Computed values

At the r²SCAN+rVV10 level, TiF<sub>4</sub> on clean Ru(0001) (adsorbed without dissociation, 0.99/nm²) shows a q<sub>ads</sub> (Bader, net) of -0.62 e and a Φ(with adsorbate) − Φ(without adsorbate) of 0.46 eV. According to PBEsol ΔSCF on r²SCAN+rVV10 geometries, an Al atom (bonded to C and 2 Cl, and to O of the surface) of intact adsorbed AlMeCl2 on a-Al<sub>2</sub>O<sub>3</sub> (7.2 OH/nm²) (adsorbed at an areal density of 0.90/nm²) (remark: not checked against measurements; one small patch, and a learned potential made the glass; the surface is metastable, as it has a lower form) has a core-level Al 2p3/2 binding-energy shift (relative to Al bonded to C and 2 Cl in gaseous AlMeCl2) of -2.04 eV. At the PBEsol ΔSCF on r²SCAN+rVV10 geometries level, a C atom (bonded to 2 H, O and C) of intact adsorbed EtOH on fluorinated monoclinic HfO2(-111), with 18.3 F per nm² (coverage 0.76 per nm²) (remark: not checked against measurements; the surface is metastable, as it has a lower form; a bond of the surface opens) shows a core-level C 1s binding-energy shift (relative to C bonded to 2 H, O and C in gaseous EtOH) of 0.43 eV. According to rev-vdW-DF2, clean NiAl(110) with adsorbed AsH<sub>3</sub> (adsorbed without dissociation, 1.08/nm²) (remark: at best metastable, as a reacted form is lower in r2SCAN+rVV10) has a shortest As(adsorbate)-Ni(surface) bond length of 2.34 Å. According to RPBE on r²SCAN geometries, an extra Cu atom in amorphous Ta36Si14N50 (relaxed from the largest voids, mean over sites) (remark: the same calculation in r2SCAN missed its lab check; a learned potential made the glass; other atoms move most in some hops; some hops end in hardly any well; the glass settled further at some sites; single hops understate the barrier to diffusion) has a lowest single-hop migration barrier of 0.89 eV and a solution energy at the saddle point of the lowest-barrier hop, relative to bulk Cu of 1.73 eV. At the r2SCAN level, Zn<sub>Pb</sub> in lead zirconium titanium oxide (Pb<sub>2</sub>ZrTiO<sub>6</sub>) (R3m, #160) (site 3a, first coordination shell 9 × O, average site–O distance 2.77 Å) (remark: this charge state isn't settled) shows a d<sub>NN</sub>(Zn–O) at q = -2 of 2.85 Å and a Zn dopant offset from the lattice site at q = -2 of 0.27 Å. At the HSE06-D3(BJ)//r²SCAN+rVV10 with a CCSD(T) cluster correction level, the etch step (*Ge)2(*SiH)SiH + H2O2(g) → (*Ge)(*SiH)SiH(OH) + *Ge(OH) (H2O2 breaking the Si-Ge back bond; Ge in place of two of the site's Si neighbours) on (2×1)-reconstructed Si(100) carrying one H on every dimer atom (1.18 nm² slab cell) (remark: not checked against measurements) shows a reactant adsorption energy before reaction (negative means binding) of -0.25 eV and a reaction energy relative to the separated reactants of -3.43 eV. According to r²SCAN-D4//ωB97X-D3(BJ), the gas-phase dissociative ionization e⁻ + Si(nPr)Cl2 → Si(nPr)Cl⁺ + Cl + 2 e⁻ (remark: not checked against measurements) has a thermodynamic energy threshold E<sub>thr</sub> at 0 K of 11.58 eV. At the HSE06 on r²SCAN geometries level, a Ga atom (bonded to 4 O at 1.85 to 1.97 Å) (the lower in coupling of 2 such) in a-Ga-Zn-O (cation ratio Ga:Zn = 5:1) (undefected host, quenched structure no. 2) (remark: such values missed their lab check; a learned potential made the glass) shows a ⁷¹Ga C_Q of -24.9 MHz. According to r2SCAN, an In atom (bonded to 6 O; 3.34 Å from the defect) at an O vacancy (charge +2; the missing O was bonded to 2 In and 2 Zn; nearest metals In at 2.0 Å, Zn at 2.5 Å, In at 2.6 Å, Zn at 3.1 Å and Zn at 3.3 Å) in a-InGaZnO<sub>4</sub> (low density, 5.53 g/cc) (remark: not checked against measurements; a learned potential made the glass; includes a lasting rearrangement of the glass; without the cell's charged background, about 0.2 eV higher per unit of positive charge; with the core hole its sign may differ) has an In 1s binding energy shift without final-state effects, relative to the In average in the defect-free film of -0.19 eV and an initial-state In 1s core-level binding energy shift relative to the same atom in the defect-free structure of 0.20 eV. At the r²SCAN+rVV10 + transition-state theory with a kT/h prefactor level, a C dangling bond (backed by three Si, a C adatom over a second-layer C) near the interface of nitrided SiO2 on the polar faces of 4H-SiC (0.5 Å into the amorphous SiO2 from interface 1, the Si face, (0001), of 4H-SiC against nitrided SiO2, total charge 0, reaction: C• + H2 → C-H + H) (remark: one path at one site in one model; the same calculation in HSE06 missed its lab check) shows a common logarithm of the forward rate coefficient in s⁻¹, with zero-point correction, at 125 °C of 9.4, a common logarithm of the forward rate coefficient in s⁻¹, with zero-point correction, at 400 °C of 11.1, a log10(k<sub>reverse</sub> [s⁻¹]) at 125 °C, incl. ZPE of 9.7 and a log10(k<sub>reverse</sub> [s⁻¹]) at 400 °C, incl. ZPE of 11.3. At the r²SCAN+rVV10 level, 5-layer MoS<sub>2</sub> with AbA BcB CaC AbA BcB stacking (sites labeled bottom to top, uppercase for anions and lowercase for cations) (remark: not checked against measurements) shows a computed electronic band gap of 1.0 eV.